Calculated properties

compound & space group & case & method & calculated E_gap [eV] & measured \\
\hline
Mg2Zn3O5 & R3m & -2.25% biaxial strain in the (11-20) plane, other dimensions held & PBEsol & 1.2 & Zn0.6Mg0.4O (alloy, wurtzite, P63mc): optical gap 4.35 eV (film, 298 K, direct-gap plot, excitonic edge, barrier layer, optical transmittance) \\
LiBiHf2O6 & P4/mmm & - & PBEsol & 1.8 & - \\
tetragonal BaTiO3 & P4mm & - & PBEsol & 1.8 & band gap 3.3 eV (perovskite, approximate) \\
open-framework silicon (Si24) & - & -1.5% biaxial strain in the (100) plane & HSE06@PBE & 0.9 & unstrained Si (open-framework Si24, Cmcm): band gap 1.3 eV (quasidirect) \\